Computed values

We ran r²SCAN+rVV10 on SiH2Cl2 adsorption complex on hydroxylated m-ZrO2(-111) (2.3 terminal OH/nm², 2.3 bridging OH/nm², 2.3 H2O/nm²) (undissociated, 0.75 molecules/nm²) (remark: partly dissociated, with a bond stretched by over 18%; at best metastable, as a reacted form is lower in r2SCAN+rVV10; a bond of the surface opens) and found that its shortest bond from adsorbate Cl to surface Zr is 2.73 Å, its shortest bond from adsorbate Si to surface O is 1.69 Å, its shortest hydrogen bond (O-H···Cl, from the surface's H to the acceptor) is 2.22 Å, its largest change in Si-Cl bond length on adsorption is 0.374 Å and its largest change in Si-H bond length on adsorption is -0.007 Å.